First-principles data

Crystal, Space group, Case, Theory, Remark, Result
Si5GeSn4, R3m, +0.5% biaxial strain in the (10-10) plane, r2SCAN meta-GGA, -, calculated bandgap 0.00 eV
Cu4Al2InBS8, C2, "biaxial ε∥ = -1%, (001) plane", DFT (PBEsol), -, hole effective mass (harmonic mean over directions) 0.757 mₑ; E_strain 1.906 meV/atom; mean in-plane stress σ∥ (positive = tensile) -1.609 GPa
Ca2Sn4BiSb3, Pm, -, BLYP, doubtful: it includes the strain energy of another functional's geometry, formation enthalpy -0.12 eV per atom
ordered Sr2Zn0.5Cd0.5Si2OS6, P-4, -, HSE06 hybrid DFT, -, unit cell dimension a 9.452 Å; length of lattice vector c 6.213 Å; density 3.163 g/cm³; average distance from each atom to its closest neighbor 2.178 Å; distance from silicon to the closest atom in its first coordination shell 1.671 Å; largest Si–ligand distance in the first coordination shell 1.671 Å
C10H10FeN4O10, P-1, under 4.5 GPa, r2SCAN+rVV10, -, conduction-band effective mass 2.45 mₑ
copper thiochromite, Fd-3m, initial space group Fd-3m, DFT (PBEsol), -, D(E) averaged from about 0.4 eV below to about 0.4 eV above EF 0.433 states/eV per atom; maximum site-projected spin moment 2.627 μB; ΔE relative to I41/amd 0.000 meV/atom
bismuth diselenide, C2/m, "biaxial ε∥ = +0.75%, (001) plane", rev-vdW-DF2, doubtful, conduction-band effective mass 0.20 mₑ
SmIr3B, Pm-3m, "+1.5% (001) biaxial strain, out-of-plane dimension fixed", DFT (PBEsol), -, D(E) averaged from about 0.2 eV below to about 0.2 eV above EF 2.073 states/eV per atom; spin polarization P close to the Fermi level 73.74 %; maximum site-projected spin moment 5.143 μB; E_strain 10.97 meV/atom; mean in-plane stress σ∥ (positive = tensile) 7.556 GPa
Mn2W5, C2/m, -, DFT-LDA, -, D(E) averaged from about 0.2 eV below to about 0.2 eV above EF 1.014 states/eV per atom; spin polarization P close to the Fermi level 43.22 %; maximum site-projected spin moment 1.230 μB
BiAlO3, P21/m, -, DFT (PBEsol), -, "isotropic shear modulus μ (Hill approximation) 43.58 GPa; Hill-averaged Young's modulus 109.0 GPa; Voigt-Reuss-Hill Poisson ratio ν_VRH 0.250; speed of sound (longitudinal, polycrystalline) 4.250 km/s; S-wave velocity of the polycrystalline material 2.453 km/s"
C18H4Cl4As4S4, P-1, +3% uniaxial strain along [001], HSE06+D3(BJ), -, calculated smallest direct gap 1.607 eV
C32H30O8S2, P-1, under 2 GPa, HISS, -, calculated smallest direct gap 1.296 eV
TaTi2S2Se4, Cm, -, r2SCAN+D3(BJ), -, K0 41 GPa
SrCaPt6Ga4, P6/mmm, -, WC, doubtful, D(E) averaged from about 0.4 eV below to about 0.4 eV above EF 0.241 states/eV per atom
ordered Sn0.25Si0.75S2, C2, -, DFT (PBEsol), -, mean atomic volume 23.2 Å3/atom
Ga4BN4Sb, R3m, -, MACE-MPA-0 (machine-learned potential), -, isotropic shear modulus μ (Hill approximation) 24.16 GPa; Hill-averaged Young's modulus 65.65 GPa; elastic stiffness coefficient c11 169.8 GPa; elastic stiffness coefficient c12 117.0 GPa; elastic stiffness coefficient c13 11.62 GPa; elastic stiffness coefficient c33 123.2 GPa
ordered Hf0.5Ti0.5Ir3, Fm-3m, -, DFT (PBEsol), -, formation enthalpy -0.76 eV per atom
CsSe3, P-1, +1.6% strain applied along the [001] axis, r2SCAN meta-GGA, -, unit cell dimension a 4.805 Å; lattice parameter b 9.943 Å; length of lattice vector c 12.32 Å; density 4.205 g/cm³; average distance from each atom to its closest neighbor 2.686 Å; distance from selenium to the closest atom in its first coordination shell 2.326 Å
IrGa2O6, Pnnm, -, DFT-LDA, doubtful: it includes the strain energy of another functional's geometry, formation enthalpy -1.68 eV per atom
Ir3Co5, Pmm2, -, r2SCAN meta-GGA, -, D(E) averaged from about 0.2 eV below to about 0.2 eV above EF 0.972 states/eV per atom; spin polarization P close to the Fermi level -12.18 %; maximum site-projected spin moment 1.985 μB
Au7Li, I4/mmm, -, PET-OMat-S (machine-learned potential), -, mean atomic volume 17.4 Å3/atom
Ga2GeO5, Cmcm, -, SevenNet-l3i5 (machine-learned potential), -, formation enthalpy -1.72 eV per atom
PSnF7, P-1, -, DFT-LDA, -, formation enthalpy -2.67 eV per atom
YVNi2Sn2, R3m, -, r2SCAN meta-GGA, -, conduction-band effective mass 0.73 mₑ